Calculated properties

With r²SCAN+rVV10, we obtain for Sn2VO3(BO3) [P21, no. 4] a heat of formation of -2.1 eV atom⁻¹.
Calculations on SrGeIrO6 [P312, no. 149] with r²SCAN (remark: the magnetic order is undecided) yield a magnetization M of 0.0 Bohr magnetons per atom.
Calculations on Mn5CP2 [Pbam, no. 55] (spin-unpolarized) with r²SCAN+rVV10 yield a heat of formation of -0.1 eV atom⁻¹.
Calculations on Rb4MgTi4Te9 [R3m, no. 160] with r²SCAN yield a heat of formation of -1.0 eV atom⁻¹.
With r²SCAN+rVV10, we obtain for BiSc2O5 [P21/c, no. 14] a theoretical density of 6.26 g/cc, a formation energy with respect to competing phases of 50 meV/atom and an atomization energy per atom of 5.99 eV atom⁻¹.
With r²SCAN, we obtain for triclinic bismuth niobate a magnetization M of 0.0 Bohr magnetons per atom.
With PBEsol+DMFT at 600 K with a fixed double counting, paramagnetic, we obtain for FePd2 [I4/mmm, no. 139] a paramagnetic DMFT band gap of 0.0 eV, a largest instantaneous local magnetic moment along one axis from DMFT of 3.03 μ_B and a DMFT long-time local moment along one axis in the paramagnetic state, maximum over sites of 2.89 μ_B.
With r²SCAN, we obtain for LiLa3HfTiO9 [Pc, no. 7] a B0 of 122 GPa.
Calculations on Na2IrO4 [Pbca, no. 61] with HSE06 yield a heat of formation of -1.0 eV atom⁻¹.
Calculations on AlSnO2 [P21/c] with r²SCAN+rVV10 yield a theoretical density of 5.36 g/cc, a formation energy with respect to competing phases of 195 meV/atom, an atomization energy per atom of 5.50 eV atom⁻¹ and a DOS at the Fermi level of 0.09 per eV per atom.
Calculations on Ca2As2O7 (calcium pyroarsenate) [Imma, no. 74] with r²SCAN yield a theoretical bandgap of 1.9 eV.
With r²SCAN, we obtain for MgFeCu2 [Cm, no. 8] a theoretical density of 6.28 g/cc, a formation energy with respect to competing phases of 54 meV/atom, an atomization energy per atom of 3.58 eV atom⁻¹ and a DOS at the Fermi level of 0.45 per eV per atom.
With r²SCAN+rVV10, we obtain for MnPt2AsF3 [Imma, no. 74] a volume of 15 Å³ per atom.
With r²SCAN+rVV10, we obtain for ZnGaTe2I [C2221, no. 20] a B0 of 31 GPa.
With r²SCAN, we obtain for the (0001) surface of CsZr3F13 [P63mc] a γ_surf of 0.1 J/m².
Calculations on Ca4SnO5 [C2/m, no. 12] with r²SCAN yield a theoretical density of 3.94 g/cc, a formation energy with respect to competing phases of 67 meV/atom, an atomization energy per atom of 5.40 eV atom⁻¹ and a DOS at the Fermi level of 0.03 per eV per atom.
Calculations on Mn2FeAlO6 [R3, no. 146] with r²SCAN+U yield a B0 of 205 GPa.
With r²SCAN, we obtain for ScAgC [F-43m, no. 216] a magnetization M of 0.0 Bohr magnetons per atom.
With r²SCAN, we obtain for Co2Mn2Si3PN8 [P-4] a magnetization M of 0.0 Bohr magnetons per atom.
With r²SCAN+rVV10, we obtain for Y3CuAs2O2 [Pnma, no. 62] a theoretical direct band gap of 0.68 eV.
Calculations on Ca3NiSi6 [R-3m] with r²SCAN yield a magnetization M of 0.0 Bohr magnetons per atom.
With r²SCAN+rVV10, we obtain for Pb3Yb2SnTe6 [P3m1, no. 156] a magnetization M of 0.0 Bohr magnetons per atom.
With r²SCAN, we obtain for LaSc3InN5 [P1, no. 1] a heat of formation of -1.6 eV atom⁻¹.
With r²SCANh, we obtain for MgGa2Te4 [I-4, no. 82] a magnetization M of 0.0 Bohr magnetons per atom.